First-principles data

Within strained cells' stresses (r2SCAN+rVV10), InAlP2 (I-42d, no. 122) (temperature: 300, bands: hse06, carriers: electrons, doping: 19) is found to have a longitudinal modulus, as AMSET was given it of 137 GPa. Within strained cells' stresses (r2SCAN+rVV10), RbNaSn2Sb2 (P3m1, no. 156) (temperature: 600, bands: hse06, carriers: electrons, doping: 19) is found to have a longitudinal modulus, as AMSET was given it of 47 GPa. Within strained cells' stresses (r2SCAN+rVV10), stannite Cu2ZnSiTe4 (temperature: 600, bands: hse06, carriers: holes, doping: 19) is found to have a longitudinal modulus, as AMSET was given it of 97 GPa. K2NaAl3Sn15 (P1, no. 1) (temperature: 900, bands: hse06, carriers: holes, doping: 19) was studied in strained cells' stresses (r2SCAN+rVV10), where its longitudinal modulus, as AMSET was given it equals 71 GPa. ScGeSbTe4 (Pnma, no. 62) (temperature: 900, bands: hse06, carriers: holes, doping: 19) was studied in strained cells' stresses (r2SCAN), where its longitudinal modulus, as AMSET was given it equals 35 GPa. Within strained cells' stresses (r2SCAN+rVV10), Li2BaGeSe4 (I-42m, no. 121) (temperature: 300, bands: hse06, carriers: holes, doping: 19) is found to have a longitudinal modulus, as AMSET was given it of 65 GPa. Within strained cells' stresses (r2SCAN+rVV10), Ga2Te3 (Cc, no. 9) is found to have a longitudinal modulus, as AMSET was given it of 57 GPa. Y3Au3Sb4 (I-43d) (temperature: 600, carriers: holes, doping: 19) was studied in strained cells' stresses (r2SCAN+rVV10), where its longitudinal modulus, as AMSET was given it equals 151 GPa. Within strained cells' stresses (r2SCAN), CdZn2Sb3 (P21/c) (temperature: 600, bands: hse06, carriers: holes, doping: 19) is found to have a longitudinal modulus, as AMSET was given it of 84 GPa. Cu2WTe4 (I-42m, no. 121) (temperature: 600, bands: hse06, carriers: holes, doping: 19) was studied in strained cells' stresses (r2SCAN), where its longitudinal modulus, as AMSET was given it equals 37 GPa. Within strained cells' stresses (r2SCAN+rVV10), MgHgZn2Se4 (I-42m, no. 121) is found to have a longitudinal modulus, as AMSET was given it of 87 GPa. LiMoO2 (F-43m, no. 216) was studied in strained cells' stresses (r2SCAN), where its longitudinal modulus, as AMSET was given it equals 338 GPa. Ag2ZnTiSe4 (I-42m, no. 121) (temperature: 600, bands: hse06, carriers: holes, doping: 19) was studied in strained cells' stresses (r2SCAN), where its longitudinal modulus, as AMSET was given it equals 72 GPa. Within strained cells' stresses (r2SCAN+rVV10), LaAsSe (Pnma, no. 62) (temperature: 600, bands: hse06, carriers: electrons, doping: 19) is found to have a longitudinal modulus, as AMSET was given it of 122 GPa.